clean InP(110), reaction Bi(CH3)3(g) → Bi(CH3)2* + CH3* (dissociative adsorption; Bi(CH3)2 goes to the P atom and CH3 to the In atom) at two bonded surface atoms (bare In and bare P), 1.47 nm² cell
functional: r2SCAN+rVV10
remark: charges from the smooth valence density
transition-state Bader charge of the reacting phosphorus atom: -0.92 e
transition-state Bader charge of the reacting indium atom: 0.95 e
transition-state Bader charge of the reacting bismuth atom: 1.11 e
transition-state Bader charge of the reacting carbon atom: -0.41 e